Calculations on the Mn-Ni-Zn compound Mn2NiZn in P4mm with r2SCAN yield an Im ε_inter at ħω = 3 eV of 19 and an Im ε_inter at ħω = 5 eV of 6.4. With r2SCAN+U+rVV10, we obtain for the manganese plutonium iodide MnPuI6 in P-31m an effective electron mass in the c direction of 6.0 m0. Calculations on Sr2YZn6 in P6/mmm with r2SCAN yield a volume-specific absorption cross-section σ_abs/V of a small sphere in H₂O (400–700 nm) of 41 μm²/μm³ and a volume-specific absorption cross-section σ_abs/V of a small sphere in H₂O (700–1350 nm) of 4.9 μm²/μm³. Calculations on the copper zinc oxide Cu2ZnO4 in P3m1 with r2SCAN yield a Cu–O nearest-neighbor distance of 1.91 Å and a Zn–O nearest-neighbor distance of 1.93 Å. With r2SCAN, we obtain for the Mo-Cr compound MoCr2 in Fd-3m an elastic shear modulus of 60.1 GPa, a Young's modulus (Y) of 168 GPa, a Poisson's ratio ν of 0.40, a mass per unit volume of 8.57 g/cm^3, a bulk modulus of 273 GPa and a Ranganathan–Ostoja-Starzewski anisotropy index of 4.3. Calculations on the Mg-Al compound Mg7Al10 in R-3m with r2SCAN yield an Im ε_inter at ħω = 0.5 eV of 148, an Im ε_inter at ħω = 0.75 eV of 110, an Im ε_inter at ħω = 1 eV of 73, an Im ε_inter at ħω = 1.25 eV of 63, an Im ε_inter at ħω = 1.5 eV of 57 and an Im ε_inter at ħω = 2 eV of 27. Calculations on Ca3C3S in P1 with r2SCAN yield a distance to the convex hull of 94 meV atom⁻¹, a cohesive energy of 5.39 eV/atom and a mass per unit volume of 2.55 g/cm^3. With r2SCAN, we obtain for CdZn4Se4S in Imm2 an electron DOS effective mass of 0.13 m0, a NC (300 K) of 1.2e+18 cm⁻³, an energy difference between the first and second conduction bands of 1.93 eV, a hole mass of 0.71 m0, a valence-band density-of-states effective mass of 1.3 m0 and a valence band effective density of states Nv at room temperature of 3.9e+19 cm⁻³. With r2SCAN+rVV10 shifted to the HSE06 gap, we obtain for the potassium beryllium gallium bromide KBeGaBr4 in P2_1/m a direct absorption onset at α = 1 μm⁻¹ of 4.88 eV, a theoretical absorption onset relative to the band gap of 0.24 eV, a direct absorption onset at α = 10 μm⁻¹ of 5.10 eV, an α_direct at λ = 589 nm of 0.00 per μm and a η_max of an ideal 0.5 μm thick solar cell (direct transitions only) of 0.0 %. Calculations on Li3Y2PuSe6 in C2/m with HSE06 yield a theoretical VBM–CBM gap of 2.29 eV. Calculations on the Sr-Mg compound Sr5Mg in C2/m with r2SCAN yield a volume dependence of the magnetic moment, ∂ln m/∂ln V of -0.13 and a bulk modulus of 13.4 GPa. Calculations on SrRh3Si2 in Imma with r2SCAN yield a 4d-projected local density of states at the Fermi level per eV per strontium atom of 0.15, a 4d-projected local density of states at the Fermi level per eV per rhodium atom of 0.36 and a 3p-projected local density of states at the Fermi level per eV per silicon atom of 0.27. Calculations on MgFe3(P2O7)2 in P2_1/c with r2SCAN+U yield a Bader volume averaged over Mg sites of 5.6 Å³, a Bader volume averaged over Fe sites of 9.7 Å³, a Bader volume averaged over P sites of 2.8 Å³ and a Bader volume averaged over O sites of 13.8 Å³. Calculations on the Sr-Al compound Sr2Al7 in P-3m1 with r2SCAN (remark: metallic, and in good metals electrons carry most of the heat) yield a K/μ of 1.49, a longitudinal wave speed cL of 5.91 km s⁻¹, a S-wave velocity VS of 3.52 km s⁻¹, a mean sound speed of 3.90 km s⁻¹, a TD of 415 K and a κL,min of 0.92 W m-1 K-1. Calculations on the strontium cobalt ruthenium oxide Sr3CoRuO6 in C2/c with r2SCAN+U yield a Vzz(Co) of -5.56 ×10²¹ V/m², a ηQ(Co) of 0.78, an absolute value of eQV_zz/h at the cobalt nucleus of 56.5 MHz, a highest ν_NQR(Co) of 11.3 MHz, a Vzz(Ru) of 12.1 ×10²¹ V/m² and a ηQ(Ru) of 0.18. Calculations on ScPt2In2 in Pmmn with r2SCAN yield a plasma energy ħω_p of 4.92 eV, an rms Fermi velocity ⟨v_F²⟩^(1/2) of 6.27 ×10⁵ m/s, a ρλ of 13.5 ×10⁻¹⁶ Ω m², a minimum unscreened plasma frequency of 3.33 eV, a max. plasma freq. of 5.65 eV and a ρλ product along the best axis of 10.7 ×10⁻¹⁶ Ω m². With r2SCAN, we obtain for ScMgIn6 in P4/mmm a Sc 3d electron count per atom (filled states) of 1.9, a band center ε_3d − EF of occupied Sc states of -1.61 eV, an In 5s electron count per atom (filled states) of 1.2, a band center ε_5s − EF of occupied In states of -5.29 eV, an In 5p electron count per atom (filled states) of 2.1 and a band center ε_5p − EF of occupied In states of -3.45 eV. With r2SCAN+rVV10, we obtain for the potassium silver chloride KAgCl2 in Cmcm a me* of 0.44 m0. Calculations on C7H9AgF4O4S2 in P-1 with r2SCAN+rVV10 yield an energy separation between the two highest valence bands of 0.29 eV. Calculations on the Ni-Rh-Zn compound Ni8Rh6Zn in P-1 with r2SCAN yield a Vzz(Zn) of 2.08 ×10²¹ V/m², a ηQ(Zn) of 0.33, an absolute value of eQV_zz/h at the zinc nucleus of 6.14 MHz and a highest ν_NQR(Zn) of 1.81 MHz. With HSE06, we obtain for the barium dysprosium palladium oxide BaDy2PdO5 in P4/mbm (remark: 4f levels left out) a theoretical VBM–CBM gap of 3.89 eV. With r2SCAN+rVV10 shifted to the HSE06 gap, we obtain for Cs4OF2 in Pbam a direct absorption onset at α = 1 μm⁻¹ of 3.56 eV, a theoretical absorption onset relative to the band gap of 0.31 eV, a direct absorption onset at α = 10 μm⁻¹ of 4.08 eV, an α_direct at λ = 589 nm of 0.00 per μm and a η_max of an ideal 0.5 μm thick solar cell (direct transitions only) of 1.1 %. With r2SCAN+U, we obtain for InCrTeO6 in P-31c a K/μ of 2.01, a longitudinal wave speed cL of 6.82 km s⁻¹, a S-wave velocity VS of 3.73 km s⁻¹, a mean sound speed of 4.16 km s⁻¹, a TD of 550 K and a κL,min of 1.6 W m-1 K-1. With r2SCAN+U, we obtain for the lithium indium vanadium chloride LiInVCl6 in P-31c a me* of 1.30 m0. Calculations on the Sc-Cu-Ga compound ScCu6Ga6 in Immm with r2SCAN yield a spectral width of the hyperbolic regime of 0.00 eV and a mean interband ε″ (800–2500 nm) of 40. Calculations on the lead palladium oxide PbPd2O4 in I4_1/a with r2SCAN yield a Bader volume averaged over Pb sites of 15.3 Å³, a Bader volume averaged over Pd sites of 13.7 Å³ and a Bader volume averaged over O sites of 10.7 Å³. With r2SCAN, we obtain for the yttrium nickel germanide Y2Ni3Ge in R-3m a reflectivity at 450 nm of 46 %, a reflectivity at 550 nm of 47 %, a reflectivity at 633 nm of 58 % and a reflectivity at 650 nm of 60 %. With r2SCAN, we obtain for the Mn-Fe-Al compound Mn2FeAl in Pmmm a bulk modulus B0 of 96 GPa. With r2SCAN, we obtain for Ca4MgAl2Si3O14 in P1 a Vzz(Mg) of 1.09 ×10²¹ V/m², a ηQ(Mg) of 0.94, an absolute value of eQV_zz/h at the magnesium nucleus of 5.23 MHz and a highest ν_NQR(Mg) of 1.40 MHz. Calculations on the Pd-Bi compound PdBi3 in Im-3 with r2SCAN+rVV10 yield an avg. Bader charge (Pd) of -0.53 e and an avg. Bader charge (Bi) of 0.18 e. With r2SCAN+rVV10, we obtain for Tl2TiI2Br4 in I4/mmm an energy separation between the two highest valence bands of 0.33 eV. With r2SCAN, we obtain for the Ni-Pd-Sn compound NiPdSn in P2_1/m a theoretical energy gap including spin-orbit interaction of 0.00 eV.